oxidative addition reaction Pt(CH3)2(CO)2 + SiH2Cl2 → Pt(SiH2Cl)(CH3)2Cl(CO)2 in the gas phase by PW6B95-D3(BJ)//ωB97X-D3(BJ) (remark: the same calculation in ωB97M-V missed its lab check on transition metals' reaction enthalpies; the path may end in a higher isomer of the product) => reaction enthalpy at 298 K 57.6 kJ/mol
amorphous In-Ga-Zn oxide (In:Ga:Zn = 1:3:6), O atom (bonded to 4 Zn; 3.53 Å from the defect) at interstitial H (charge -1; as a hydroxyl; nearest metals Zn at 2.5 Å, Zn at 2.6 Å, In at 2.7 Å, In at 2.8 Å and In at 3.1 Å) by HSE06 on r2SCAN geometries (remark: such values missed their lab check; a learned potential made the glass; metals trap two of the electrons, and in HSE06 such forms are almost never as stable as charge +1) => quadrupole coupling C_Q of ¹⁷O -3.29 MHz
RuAl in Pm-3m, #221, substitutional Bi impurity at the Al site, chemical potentials bounded by the elemental phases or spontaneous vacancy formation, competing compounds not considered by optB86b-vdW on r2SCAN geometries (remark: not checked against measurements) => solution energy (Ru-rich, Bi from bulk Bi) 1.61 eV, solution energy (Al-rich, Bi from bulk Bi) 2.87 eV
amorphous InGaZnO_x (In/Ga/Zn molar ratio 10/1/1), Zn atom (bonded to 4 O at 1.92 to 2.03 Å), defect-free quenched configuration #5 by r2SCAN with semicore states (remark: such values missed their lab check; a learned potential made the glass) => quadrupole coupling C_Q of ⁶⁷Zn 20.2 MHz
H-terminated Si0.5Ge0.5(100)-(2×1) (one H per dimer atom), C atom (in C2H6Al; bonded to 3 H and Al; one of 2 alike) of the adsorbed product of the step Si-H* + AlMe3 → Si-AlMe2* + CH4, surface concentration Γ = 0.82 nm⁻² by HSE06 ΔSCF on r2SCAN+rVV10 geometries (remark: not checked against measurements; one random arrangement of the alloy; the product may have lower forms) => core-level C 1s binding-energy shift (relative to C bonded to 3 H and Al in gaseous AlMe3) -0.96 eV
a-HfO2 terminated by OH at an areal density of 6.7 nm⁻², band of the antisymmetric Hf-O stretch of OH bonded to two Hf (the higher in wavenumber of 2 such; one mode per cell) at the reacting site after the step O-HfCl3* + H2O → O-HfCl2(OH)* + HCl (earlier: HfCl4 binds at O-H and loses Cl as HCl), 1.2 nm² per periodic cell by r2SCAN+rVV10 (remark: one small patch, and a learned potential made the glass; the product may have lower forms) => mean length of the stretching bonds 2.076 Å, Cartesian force constant between the bond's two atoms (along the bond) 7.7 eV/Å²
zinc-blende CdTe, substitutional Pb impurity at the Cd site, μ_tot(q = +1) = 1 μB, μ_tot(q = 0) = 0 μB by DD-r2SCAN (remark: such values missed their lab check) => vertical emission energy if radiative (electron capture at charge +1) 1.01 eV, vertical photoionization energy (electron release from charge 0) 1.45 eV, vertical emission energy if radiative (hole capture at charge 0) 0.35 eV, vertical photoionization energy (hole release from charge +1) 0.79 eV
(0001) surface of β-Si3N4 bearing 6.0 NH2 and 6.0 NH per square nanometer, band of the antisymmetric Hf-N stretch of NH2 bonded to Hf (mixed with the motion of the slab's own bonds; the higher in wavenumber of 2 such; one mode per cell) at the reacting site after the step N-H* + N-Hf(NH2)3* → (N)2Hf(NH2)2* + NH3 (earlier: HfCl4 binds at N-H and loses Cl as HCl, then NH3 replaces the grafted group's Cl with NH2, releasing HCl (three times)), 1.5 nm² per periodic cell by r2SCAN+rVV10 (remark: not checked against measurements; the product may have lower forms; less sure, as it couples to atoms that were held) => infrared intensity (per cell, field normal to the surface) 2.3 km/mol
4H-SiC, interstitial Al, 4H polytype, +1 charge state, defect concentration 1×10²⁰ cm⁻³, free-carrier scattering neglected, directionally averaged by HSE06 (partly with r2SCAN force constants) + T-matrix and Boltzmann transport (remark: the same calculation in r2SCAN missed its lab check on dopants that give free carriers; the defect's scattering is probably a little low; from a small supercell, whose images affect the defect strongly) => lattice thermal conductivity at 300 K (with only the defect's force-constant change, as if it had no mass) 236 W/(m K)
aqueous species Cu(NH3)5(H2O)³⁺, spin-1 octahedral complex by B3LYP-D4/C-PCM with 12 explicit outer waters => mean bond length from Cu to ammonia 2.064 Å, mean bond length from Cu to water 2.075 Å, number of hydrogen bonds donated to the outer waters 11, number of hydrogen bonds accepted from the outer waters 0.00
(0001) face of hexagonal-phase La2O3 after hydroxylation, with OH at an areal density of 10.0 nm⁻², surface O atom (bonded to 2 H and 2 La; donating an H bond to F, donating an H bond to O; 0.2 Å above the adsorbate-free surface's top heavy atom) beside the adsorbed product of the step O-H* + WF6 → O-WF5* + HF, surface concentration Γ = 0.83 nm⁻² by PBEsol ΔSCF on r2SCAN+rVV10 geometries (remark: its lab check passed, but had no case like this; one of several forms of this termination; the surface is metastable, as it has a lower form; the product may have lower forms; a little less sure, as it converged slowly) => core-level O 1s binding energy (from the vacuum level of the adsorbate-free surface, calibrated to one measured line) 536.07 eV
wurtzite AlN in P6_3mc, #186, substitutional Ni impurity at the Al site, q = -1, S = 2/2, n_def = 1×10²⁰ cm⁻³, without phonon–carrier scattering, orientational average by r2SCAN + T-matrix and Boltzmann transport (remark: this method missed its lab check on dopants that give free carriers; the defect's scattering is probably a little low; leaves out scattering by the defect's spin or reorientation) => lattice thermal conductivity at 300 K (with only the defect's force-constant change) 159 W/(m K)